Calculated properties

compound	symmetry	system	method	remark	result
orthorhombic intermetallic Ba2Ag2Au	Amm2	197Au Mössbauer spectroscopy	DFT (r2SCAN)	-	quadrupole splitting (Au) 2.61 mm/s; field gradient Vzz (Au) 23.4 ×10²¹ V/m²; field gradient's asymmetry (Au) 0.56
orthorhombic GaInS2Se	Cmc2_1	-	r2SCAN+rVV10	-	rms displacement along one axis at 298 K (In) 0.108 Å; rms displacement along one axis at 298 K (Ga) 0.106 Å; rms displacement along one axis at 298 K (Se) 0.102 Å; rms displacement along one axis at 298 K (S) 0.104 Å
Ba2PdIrO6	I4/m	193Ir Mössbauer spectrum	DFT (r2SCAN)	-	quadrupole splitting (Ir) -2.97 mm/s; field gradient Vzz (Ir) -19.2 ×10²¹ V/m²; field gradient's asymmetry (Ir) 0.01
Ba3YFe2O8	P-3m1	-	hybrid DFT (HSE06)	-	sizes of the largest moments within atomic spheres (Fe) 3.79 μB; sizes of the largest moments within atomic spheres (O) 0.22 μB
hexagonal Fe3GaAs (iron gallium arsenide)	P-6m2	-	r2SCAN with spin–orbit coupling	-	magnetic anisotropy constant 0.42 MJ/m³; magnetic anisotropy energy 0.061 meV per magnetic atom; magnetic anisotropy field 0.84 T; magnetic hardness parameter 0.58; bound on the energy product 311 kJ/m³
trigonal ZnO (zinc oxide)	P3m1	p-type carriers	HSE06 with spin–orbit coupling	-	Seebeck coefficient at 900 K (doping 1e+21 per cm³) 215 μV/K
orthorhombic HgZn2O3 (mercury zinc oxide)	Fdd2	-	DFT (r2SCAN)	-	field gradient Vzz (Hg) 7.43 ×10²¹ V/m²; field gradient's asymmetry (Hg) 0.74; quadrupole coupling size (Hg) 69.5 MHz; highest NQR line (Hg) 37.8 MHz
film of PbS(100) [Fm-3m] on SrZrO3(100) [Pm-3m]	-	-	r2SCAN+rVV10 with HSE06 band edges	this method missed its lab check	conduction offset (film less substrate) -2.54 eV
tetragonal SrBe2N2 (strontium beryllium nitride)	I4/mcm	manganese atom occupying a beryllium lattice site (Mn_Be), in the growth environment that most promotes this defect	r2SCAN with HSE06 band edges	further charges may be stable	formation energy with Fermi level in mid gap 1.51 eV
I-42d AgInSe2(110) on R3m Sb2TeSe2(0001)	-	-	r2SCAN+rVV10 with HSE06 band edges	this method missed its lab check	valence offset (film less substrate) -0.68 eV; conduction offset (film less substrate) -0.13 eV
rhombohedral intermetallic Ba7LaRh3	R3m	-	r2SCAN+rVV10	-	magnetic moment 0.01 μB per atom
monoclinic AgB2Ba2O6	C2/m	-	r2SCAN shifted to the HSE06 gap	-	direct absorption at 589 nm 62 per μm
tetragonal intermetallic VNi6Zn	P4/mmm	-	r2SCAN with spin–orbit coupling	-	magnetic anisotropy constant 0.037 MJ/m³; magnetic anisotropy energy 0.0034 meV per magnetic atom
tetragonal Co4Ga3Ge (cobalt gallium germanide)	P4/mmm	-	r2SCAN with spin–orbit coupling	-	magnetic anisotropy constant 0.0060 MJ/m³; magnetic anisotropy energy 0.0009 meV per magnetic atom
cubic Ra2AcOsO6 (radium actinium osmium oxide)	Fm-3m	-	r2SCAN with spin–orbit coupling	-	magnetic anisotropy constant 0.68 MJ/m³; magnetic anisotropy energy 0.72 meV per magnetic atom
NiPd6Cu2	Fmmm	-	DFT (r2SCAN)	-	quadrupole coupling size (Cu) 4.39 MHz; highest NQR line (Cu) 2.29 MHz
tetragonal CdCu2S4Si	I-42m	p-type carriers	HSE06 with spin–orbit coupling	-	Seebeck coefficient at 900 K (doping 1e+18 per cm³) 800 μV/K; Seebeck coefficient at 900 K (doping 1e+19 per cm³) 602 μV/K; Seebeck coefficient at 900 K (doping 1e+20 per cm³) 404 μV/K; Seebeck coefficient at 900 K (doping 1e+21 per cm³) 216 μV/K
orthorhombic intermetallic SrLaGa	Cmcm	-	DFT (r2SCAN)	-	volume 37.0 Å³ per atom
tetragonal intermetallic Sc2FeGa	P4/mmm	-	DFT (r2SCAN)	-	magnon bandwidth 737 meV; fastest magnon speed 41 km/s; slowest magnon speed 23 km/s
cubic Na3MnH6 (sodium manganese hydride)	Fm-3m	-	DFT (r2SCAN)	-	site moments (Mn) 1.55 μB
film of MgSiAs2(001) [I-42d] on CdSnP2(100) [I-42d]	-	-	r2SCAN+rVV10	not checked against measurements	valence offset (film less substrate) -0.01 eV
monoclinic intermetallic Ba7Pd4Pt	Cm	-	DFT (r2SCAN)	-	field gradient Vzz (Pt) 6.29 ×10²¹ V/m²; field gradient's asymmetry (Pt) 0.42
orthorhombic Ba2Se3Te	Immm	-	r2SCAN with spin–orbit coupling	The undoped crystal's own electrons and holes change the coefficient by 10 μV/K or more up to 10²¹ per cm³ at 300 K, up to 10²¹ at 600 K and up to 10²¹ at 900 K, and the second set's often at heavier doping and lower temperature too. Those values, of which some even have their sign reversed, hang on the overlap, and on giving electrons and holes the same relaxation time. r2SCAN can close a real gap. HSE06 gives these bands no gap	undoped Seebeck coefficient (b, 300 K) -2 μV/K
tetragonal intermetallic Sc3CuAu2	P4/mmm	197Au Mössbauer spectroscopy	DFT (r2SCAN)	-	quadrupole splitting (Au) -0.50 mm/s; field gradient Vzz (Au) -4.73 ×10²¹ V/m²; field gradient's asymmetry (Au) 0.00